{"compound": "Sc2IrGe", "space_group": "P21/m", "method": "r²SCAN", "maximum ρλ over the transport axes [×10⁻¹⁶ Ω m²]": 47.0}
{"compound": "orthorhombic Nb6Mo5Pt", "space_group": "Immm, no. 71", "method": "r²SCAN", "maximum ρλ over the transport axes [×10⁻¹⁶ Ω m²]": 15.4}